Calculated properties

## O-site vacancy in 5:1 In:Sc amorphous oxide (cation atomic ratio), mean over sites
HISS results
remark: a learned potential made the glass; not checked against measurements
minimum one-hop energy barrier for vacancy migration, charge +2: 0.65 eV

## an O vacancy in amorphous Ga-Zn oxide (Ga:Zn = 2:1), mean over 3 sites with 2 Ga + 2 Zn around the O site
HSE06 results
remark: a learned potential made the glass; not checked against measurements; in r2SCAN it would probably ionise first at most sites; a larger cell would probably lower r2SCAN's barrier at some sites
minimum one-hop energy barrier for vacancy migration, charge 0: 2.11 eV